[SevenNet-l3i5+D3(BJ) (machine-learned potential)] AlScTa₂O₈ [P2, No. 3]: B_0 = 196 GPa
[PBEsol] B20 osmium monosilicide: B_0 = 234 GPa
[PBEsol] Ga₂NP [P3m1, No. 156], with the lattice vectors of Al₂NP: B_0 = 132 GPa
[GFN1-xTB (tight binding)] GaAl₂PAs₂ [I4̄m2, No. 119]: B_0 = 65 GPa
[r2SCAN] hexagonal WO3 [P6/mmm]: B_0 = 194 GPa [expt.: WO3 (P21/c): bulk modulus = 27 GPa]
[PET-OMat-S (machine-learned potential)] B₃N₂P [P3m1, No. 156]: B_0 = 246 GPa
[PBE] CdHg₂S₃ [P3m1, No. 156]: B_0 = 51 GPa
[PET-OMAD-S (machine-learned potential)] Sr₂ScVO₆ [P4/mmm, No. 123]: B_0 = 156 GPa
[PBE] PbSi₅N₈ [R3̄m, No. 166]: B_0 = 229 GPa
[SevenNet-l3i5 (machine-learned potential)] La₆ZnSiC₂ [P4/mmm, No. 123]: B_0 = 61 GPa
[optB88-vdW] zinc-blende InP [F-43m]: B_0 = 60 GPa [expt.: bulk modulus = 71.1 GPa (zincblende, ultrasonic)]
[r2SCAN] body-centered cubic molybdenum: B_0 = 275 GPa [expt.: bulk modulus = 272 GPa]
[MACE-MPA-0 (machine-learned potential)] Hf₂NbTi₃C₆ [C2/m, No. 12]: B_0 = 262 GPa
[PBE] Au [Im-3m]: B_0 = 134 GPa [expt.: Au (fcc, Fm-3m): bulk modulus = 173.2 GPa (293 K)]
[MACE-MPA-0 (machine-learned potential)] Cd2BiTaO6 [R-3]: B_0 = 137 GPa
[LDA] BaTaO₃ [Pm3̄m, No. 221]: B_0 = 210 GPa